1. IrBiSe (P213, No. 198), species: Se: r2SCAN+rVV10 energy to release solid Se 0.91 eV per Se atom, mass fraction released as Se in the first step 16.4 %